Simulation summary

KZnSb [P6$_3$/mmc]; r2SCAN+rVV10; static dielectric constant 12.4
Cs$_2$KYI$_6$ [Fm$\bar{3}$m]; DFT-HSE06; theoretical band gap 4.30 eV
half-Heusler LiZnSb; DFT-r2SCAN; density 5.28 g/cm³; energy above competing phases -48 meV/atom; cohesive energy 2.32 eV/atom [observed: LiZnSb (GaGeLi type, P63mc): density = 5.222 g/cm³]
Tl$_2$BeSiTe$_4$ [I$\bar{4}$2m]; r2SCAN+rVV10; lowest optical vibration 19 cm⁻¹; highest vibration at Γ, with the longitudinal shift 444 cm⁻¹; frequency of Tl in step with its own copies 44 cm⁻¹